First-principles data

* In3Se2S (Cm), -1% biaxial strain in the (100) plane: DFT-LDA effective mass of electrons 0.07 mₑ